crystal & symmetry & system & functional & remark & result \\
\hline
zinc-blende InP & F-43m & Mn on In's site, in its lowest form at each charge & HSE & - & (0/-1) charge transition level above the VBM at -1.5% hydrostatic volume change 0.129 eV; (0/-1) charge transition level above the VBM at +1.5% hydrostatic volume change 0.115 eV; charge transition level ε(0/-1) relative to the VBM at -2% biaxial strain in the (001) plane, most favorable defect orientation 0.126 eV; charge transition level ε(0/-1) relative to the VBM at +2% biaxial strain in the (001) plane, most favorable defect orientation 0.082 eV; thermodynamic transition level (0/-1) relative to the valence band maximum, uniaxial stress along [110] giving -1% strain, energetically preferred orientation 0.118 eV; thermodynamic transition level (0/-1) relative to the valence band maximum, uniaxial stress along [110] giving +1% strain, energetically preferred orientation 0.110 eV \\
all-amorphous HfO$_{2}$-on-Al$_{2}$O$_{3}$ stack & - & Hf atom (bonded to 6 O at 2.07 to 2.37 Å; 2.5 Å from the defect's centre; 3.5 Å into the amorphous HfO2 from the interface) at an O vacancy (charge -2; spin moment 2 μB; 5.1 Å into the amorphous HfO2 from the interface) in a stack & r2SCAN ΔSCF on HSE06 geometries & atoms' shifts narrowly missed their lab check; one small model of the interface; the mean of any spin-split line; includes a wider rearrangement of the stack; the frozen core made Hf's shifts 21% too large in test molecules & Hf 4f core-level shift (CLS) referenced to the same atom in the defect-free cell -2.04 eV \\
hydroxylated α-Al$_{2}$O$_{3}$(1$\bar{1}$02) substrate with 4.1 × 10¹⁴ terminal and 4.1 × 10¹⁴ bridging OH groups per cm² & - & surface Al atom (bonded to 5 O, and to F of the adsorbate; 1.6 Å below the adsorbate-free surface's top heavy atom) beside reacted HF (split into F (on Al) and H (on O)), coverage 0.82 per nm² & r2SCAN ΔSCF on r2SCAN+rVV10 geometries & its lab check passed, but had no case like this; other products may be lower & Al 2p3/2 CLS relative to the substrate component 0.38 eV; initial-state contribution to the substrate-referenced aluminum 2p3/2 binding-energy shift 0.06 eV; final-state term of ΔE$_{B}$(Al 2p3/2) relative to the substrate peak 0.32 eV \\
adsorbed SiH$_{3}$SiH$_{2}$ on Mo(321) with preadsorbed Si at 5.4 atoms/nm² & - & 1.11 nm² cell & optB88-vdW//rev-vdW-DF2 & the same calculation in rev-vdW-DF2 missed its lab check on clean surfaces; a bond is so stretched that an adsorbate may be little more than its pieces; an adsorbate has partly split; an adsorbed state may be short-lived; the clean surface was searched harder than the layer & shift in adsorption energy vs. the clean surface (positive if weaker) 0.39 eV \\
amorphous Ga-Zn oxide (Ga:Zn = 1:1) & - & O atom (bonded to 2 Ga and 1 Zn at 1.85 to 1.98 Å), defect-free, quenched sample 7 & r²SCAN & such values missed their lab check; a learned potential made the glass & ¹⁷O NMR quadrupolar coupling parameter C_Q 5.68 MHz; quadrupolar asymmetry 0.18 \\
pristine Si(100) in the p(2×2) buckled-dimer reconstruction after an uptake of 8.5 Br atoms nm⁻² & - & recoil ejection of Br from the surface, kick along the outward normal to the Br atom, which has 1 Br-Si bond to the surface and is outermost, 1.18 nm² cell at 0 K, one trajectory after a recoil of 3.668 eV, the departing fragment being the kicked atoms with any ligands that hung on them, less any that have broken away & r2SCAN molecular dynamics & - & maximum force holding the departing fragment back 2.27 eV/Å; elevation gain of the outgoing fragment where the pull-back force peaks 1.42 angstrom \\
(100) germanium with a 2×1 dimer reconstruction and every dimer atom singly I-terminated & - & etch step (*Ge)2(*GeI)GeI + H2O(g) → (*Ge)2(*GeI)Ge(OH) + HI(g) (H2O replacing I), 1.28 nm² cell & HSE06-D3(BJ)//r2SCAN+rVV10 with a ωB97M-V cluster correction & not checked against measurements & initial-state adsorption energy E$_{ad}$ (negative for binding) -0.31 eV; energy of the separated products relative to the separated reactants 0.83 eV; reaction energy from separated reactants to adsorbed products 0.46 eV; energy required to desorb the volatile reaction product 0.37 eV \\
a single F adatom on Ag(110) & - & - & transition-state theory on RPBE with r2SCAN+rVV10's prefactor & the same calculation in r2SCAN+rVV10 missed its lab check on barriers & k$_{hop}$ per path along the easiest direction (T = 25 °C) 2.7e+10 s⁻¹; k$_{hop}$ per path along the easiest direction (T = 100 °C) 7.7e+10 s⁻¹; k$_{hop}$ per path along the easiest direction (T = 250 °C) 2.5e+11 s⁻¹ \\